When K3B6O10Cl (#160) (gap: HSE06, wavelength: 532, thickness: 500) is calculated with r²SCAN with independent particles and HSE06's gap, at 532 nm, the refractive index at 532 nm, if that lies below the direct gap is 1.58 and the birefringence at 532 nm, if that lies below the direct gap is 0.041.
We ran r²SCAN+rVV10 with independent particles and HSE06's gap, at 532 nm on hexagonal La2O2S (#164) (gap: HSE06, wavelength: 532, thickness: 500) and found that its refractive index at 532 nm, if that lies below the direct gap is 2.24 and its birefringence at 532 nm, if that lies below the direct gap is 0.015.